Calculated properties

Dy2O3 in Ia-3, Re on Dy's site, on the 8a site with 6 O neighbours at a mean 2.28 Å
functional: HSE06
distance from the Re atom to its nearest neighbour, O (charge +4): 1.88 Å
displacement of the Re atom from the lattice site (charge +4): 0.00 Å
distance from the Re atom to its nearest neighbour, O (charge +3): 1.93 Å
displacement of the Re atom from the lattice site (charge +3): 0.00 Å
distance from the Re atom to its nearest neighbour, O (charge +2): 1.97 Å
displacement of the Re atom from the lattice site (charge +2): 0.00 Å